Calculated properties

Compound; System; Theory; Shortest bond length from Zn to the ligand's ring N [Å]; Longest bond length from Zn to the ligand's ring N [Å]; Zinc–hydroxide bond length [angstrom]; Shortest Zn–Ow bond distance [angstrom]; Longest Zn–water bond distance [angstrom]
aqueous-phase [Zn(C3H4N2)2(OH)(H2O)2]+; "trigonal bipyramidal, singlet, ligand bound by 2 ring N, protonated at ring N ×2; ligand, in any protonation state: pyrazole"; B3LYP-D4/C-PCM with no outer waters; 2.039; 2.047; 1.913; 2.220; 2.392